First-principles data

Calculations on monoclinic scandium indium nitride ScInN₂ (C2/m) (+1.5% shear strain between [001] and [010]) with GGA-PBEsol yield a strain energy Es of 0.943 meV/atom and a shear stress of 1.718 GPa. Calculations on TaTiRu3Co3 (P4mm) (-3% biaxial strain in the (001) plane) with PET-OMat-S (machine-learned potential) yield a strain energy Es of 20.32 meV/atom and an avg. in-plane stress (+ = tension) of -8.993 GPa.